* wurtzite AlSb [P6₃mc]: r2SCAN a 4.359 Å, c-axis length 7.183 Å, D_calc 4.179 g/cc, mean nearest-neighbour (NN) spacing 2.675 Å, shortest Sb–X distance (X in the first shell) 2.675 Å, maximum first-shell Sb–neighbour separation r_max 2.685 Å; vs lab value: AlSb (F-43m): density = 4.26 g/cm³ (300 K)
* cubic RbTaF₆ [Fm3̄m]: PBEsol lowest zone-center optical phonon frequency (negative if imaginary) 19.80 cm⁻¹, relative permittivity εr (electronic contribution, averaged over directions) 1.709, directionally averaged long-wavelength refractive index 1.307, optical anisotropy Δn (ne − no) 0.000
* tetragonal MgHfN₂ [I4₁/amd]: PBEsol V/N 11.1 Å3/atom
* V2Mn3Al [Cmmm], -0.8% uniaxial strain along [100]: r2SCAN (remark: doubtful) magnetic moment 0.67 μB/atom
* tetragonal Zr₂Ag₃ [P4/nmm], -1% (100) biaxial strain: PET-MAD-S 1.6 (machine-learned potential) (remark: without LO-TO splitting) highest Γ-point phonon frequency 204 cm⁻¹
* orthorhombic Ga₃AlPAs₃ [Amm2]: LDA (remark: without LO-TO splitting) highest Γ-point phonon frequency 383 cm⁻¹
* trigonal Zn₂SCl₂ [P3̄m1]: optB88-vdW bulk elastic modulus 42 GPa
* rhombohedral Cu₄SiP [R3̄m]: PBEsol bulk elastic modulus 137 GPa